Calculated properties

When β-TeO₃ is calculated with diffusion Monte Carlo on cohesion (with LDA's fixed nodes), the DMC cohesive energy is 3.26 eV atom⁻¹.
We ran AMSET (on r²SCAN's bands) on ordered CdSn₀.₅Ge₀.₅P₂ (space group I-4) and found that its μe in the photovoltaic cell is 2639.5 cm²/(V s) and its hole mobility in the cell is 234.6 cm²/(V s).
We ran r²SCAN on Ba₂Al₂Se₅ (space group C2/c) and found that its magnetization M is 0.00 Bohr magnetons per atom.
When HfMo₃O₆ (space group C2) is calculated with r²SCAN, the calculated bandgap is 0.00 eV.
When AlC (space group R-3m) is calculated with r²SCAN+rVV10, the calculated minimum direct band gap is 1.50 eV.
We ran r²SCAN with spin-orbit coupling on Bi₄OTe₃IF₃ (space group P3m1) and found that its r2SCAN spin splitting at the valence band maximum is 203 meV, its r²SCAN linear spin-splitting constant α_VBM is 0.04 eV Å, its Rashba contribution to the spin texture at the valence band edge (r2SCAN) is 0.00 %, its CBM spin splitting (r2SCAN) is 766 meV and its r2SCAN VBM valley splitting is 0.000 meV.
When Ca₂SnS₄ (space group P2/m) is calculated with r²SCAN+rVV10, the magnetization M is 0.00 Bohr magnetons per atom.
We ran r²SCAN+U+rVV10 on CrTiF₈ (space group P-1) and found that its formation energy per atom is -3.04 eV atom⁻¹.
When Pb3ZrO5 (space group P21/c) is calculated with r²SCAN+rVV10, the calculated minimum direct band gap is 1.47 eV.
We ran r²SCAN on the MoMn₂C₂ (001) surface (space group Cmcm) and found that its WF is 4.11 eV.
When NaRaP (space group P-62m) is calculated with r²SCAN, the relative total energy ΔE of the half-Heusler structure is 56 meV atom⁻¹.
We ran r²SCAN on Fe₂Pt (space group I4₁/amd) and found that its density is 12.69 g cm⁻³, its E_hull (compound itself excluded from the hull) is 34 meV atom⁻¹, its E_coh per atom is 5.22 eV atom⁻¹ and its electronic density of states at the Fermi level N(EF) is 0.64 per eV per atom.
We ran r²SCAN+rVV10 on Mn₃CoP₃ (space group Pnma) and found that its formation energy per atom is -0.56 eV atom⁻¹.
When W3MnC4 (space group P-6m2) is calculated with GGA-PBEsol, the bulk modulus K is 388 GPa.
When CsAgF₆ (space group R-3) is calculated with HSE, the calculated bandgap is 3.97 eV.
We ran r²SCAN+U on the Li₂MnSn₃O₈ (10-11) surface (space group R-3m) (another cut) and found that its surface energy per unit area is 0.75 J/m^2.
We ran r²SCAN on AlVO4 (space group Cmcm) and found that its density is 3.65 g cm⁻³, its E_hull (compound itself excluded from the hull) is 21 meV atom⁻¹ and its E_coh per atom is 6.11 eV atom⁻¹.
When NbAsS₅ (space group C2/m) is calculated with r²SCAN+rVV10, the maximum local magnetic moment is 0.26 μB, the saturation magnetic polarisation Js is 0.00 T and the magnetic energy difference ΔE = E_other − EFM (lowest-energy other order) is -5 meV per magnetic atom.
We ran r²SCAN on Sc3MoN4 (space group C2) and found that its formation energy per atom is -1.76 eV atom⁻¹.
When Hf₂Nb₃S₂ (space group I4/mmm) is calculated with r²SCAN, the average volume per atom is 18.2 Å³ per atom.
When YCu₃Ge₂ (space group Pmmn) is calculated with r²SCAN, the average volume per atom is 15.9 Å³ per atom.
We ran r²SCAN+rVV10 on As2Po2Te (space group R-3m) and found that its density is 7.85 g cm⁻³, its E_hull (compound itself excluded from the hull) is 59 meV atom⁻¹, its E_coh per atom is 2.66 eV atom⁻¹ and its electronic density of states at the Fermi level N(EF) is 0.01 per eV per atom.
We ran r²SCAN on HfFe₇Co₈ (space group Pm-3m) and found that its density is 9.00 g cm⁻³, its E_hull (compound itself excluded from the hull) is 47 meV atom⁻¹, its E_coh per atom is 5.00 eV atom⁻¹ and its electronic density of states at the Fermi level N(EF) is 0.31 per eV per atom.
When TaGaC (space group P4/nmm) is calculated with r²SCAN, the formation energy per atom is -0.22 eV atom⁻¹.
When ordered K₀.₇₅Li₀.₂₅Ge (space group Pnma) is calculated with r²SCAN, the formation energy per atom is -0.33 eV atom⁻¹.
When Al₃CO₂ (space group R-3m) is calculated with r²SCAN+rVV10, the formation energy per atom is -1.65 eV atom⁻¹.
When KMn₄GaSe₂ (space group P4/mmm) is calculated with r²SCAN, the magnetization M is 0.00 Bohr magnetons per atom.
We ran r²SCAN+U on CuTiO₂ (space group P-1) and found that its average volume per atom is 11.9 Å³ per atom.
We ran r²SCAN+rVV10 on MgScN (space group P4/nmm) and found that its density is 3.17 g cm⁻³, its E_hull (compound itself excluded from the hull) is 139 meV atom⁻¹, its E_coh per atom is 4.97 eV atom⁻¹ and its electronic density of states at the Fermi level N(EF) is 0.15 per eV per atom.
When the Nb₂VTe₄ (20-1) surface (space group P2₁/m) is calculated with r²SCAN+rVV10, the surface energy per unit area is 0.65 J/m^2.
When Ta₃MoMn₄ (space group Im-3m) is calculated with r²SCAN, the G is 125 GPa and the modulus of elasticity is 324 GPa.
When Pb₄Fe₃ScO₄(BO₃)₄ (space group P2₁/c) is calculated with r²SCAN+U+rVV10, the formation energy per atom is -2.17 eV atom⁻¹.